{"compound": "monoclinic Ag11Au5Te8", "space_group": "C2, monoclinic", "method": "r2SCAN+rVV10", "volume [Å^3/atom]": 23.4}